Calculated properties

formula  functional  real permittivity ε′ at 633 nm  optical dielectric constant (imaginary part, 633 nm)
L21 Co$_{2}$GeZn  r2SCAN  2.6  18